Simulation summary

Crystal  Method  Remark  Result
TiAl(001) [P4/mmm]/GeAsSe(001) [Pnna] junction  r2SCAN+rVV10  this method failed a lab check: work of separation  ideal work of separation 2.97 J m⁻²
Ta-ended ε-TaN-structured TaN(0001) with an Ag(111) overlayer  r2SCAN+rVV10  -  ideal work of separation 3.57 J m⁻²; adhesion energy W_ad (capped at twice the metal's surface energy) 2.48 J m⁻²; contact angle θ 0 deg; equilibrium interface separation d_eq 2.24 angstrom
Pnma YCuS2(100) on Pnma CuSbS2(001)  r2SCAN+rVV10  -  ideal work of separation 0.83 J m⁻²; shortest distance across the interface 2.29 angstrom; dipole potential step across the interface 0.02 eV
N-ended Ta₂N(0001) with a Mg(0001) overlayer  r2SCAN+rVV10  -  ideal work of separation 2.36 J m⁻²; adhesion energy W_ad (capped at twice the metal's surface energy) 1.33 J m⁻²; contact angle θ 0 deg; equilibrium interface separation d_eq 1.26 angstrom